{"compound": "ordered Mg₀.₇₅Zn₀.₂₅O", "space_group": "Cmmm", "method": "MACE-MPA-0 (machine-learned potential)", "volume [Å³ per atom]": 9.8}
{"compound": "Ge10Sn3SiC2", "space_group": "Cm", "method": "PET-MAD-S 1.6 (machine-learned potential)", "volume [Å³ per atom]": 21.4}
{"compound": "RbNa2Bi", "space_group": "Pmmn", "method": "r2SCAN+rVV10", "volume [Å³ per atom]": 37.2}
{"compound": "Sn₃GeSi₂", "space_group": "I4̄m2", "method": "PET-OMat-S (machine-learned potential)", "volume [Å³ per atom]": 28.7}
{"compound": "CaPd₂Au₄", "space_group": "I4/mmm", "method": "r²SCAN", "volume [Å³ per atom]": 18.5}
{"compound": "YZrGe", "space_group": "I4/mmm", "method": "MACE-MPA-0 (machine-learned potential)", "volume [Å³ per atom]": 23.3}
{"compound": "LuAlTa₂O₈", "space_group": "P2", "method": "MACE-MPA-0 (machine-learned potential)", "volume [Å³ per atom]": 11.6}
{"compound": "Fr₂NaLi₃P₂", "space_group": "Pm", "method": "GGA-PBEsol", "volume [Å³ per atom]": 26.7}
{"compound": "TiVO4", "space_group": "Pmma", "method": "GGA-PBEsol", "volume [Å³ per atom]": 10.9}
{"compound": "MoPt₄", "space_group": "I4/m", "method": "GGA-PBEsol", "volume [Å³ per atom]": 14.9}
{"compound": "FeIr₂Rh", "space_group": "I4/mmm", "method": "GGA-PBEsol", "volume [Å³ per atom]": 13.3}
{"compound": "ZnSnPBi", "space_group": "Cc", "method": "rMS-RPBEl", "volume [Å³ per atom]": 28.4}
{"compound": "BaCaSrFeO6", "space_group": "I-4", "method": "r²SCAN", "volume [Å³ per atom]": 14.0}
{"compound": "La₃Co₃Sb", "space_group": "P6₃/m", "method": "r²SCAN", "remark": "doubtful", "volume [Å³ per atom]": 24.9}
{"compound": "Hf₅NbIn₂", "space_group": "I4/mmm", "method": "r²SCAN", "volume [Å³ per atom]": 21.6}
{"compound": "BaSeP₂O₈", "space_group": "C2/m", "method": "GGA-PBEsol", "volume [Å³ per atom]": 13.9}